First-principles data

| compound | functional | remark | theoretical Tauc gap [eV] | index of refraction at 633 nm |
|---|---|---|---|---|
| amorphous Ti$_{26.1}$La$_{8.7}$O$_{65.2}$ | r2SCAN with HSE06's shift | a learned potential made the glass | 4.210 | 2.271 |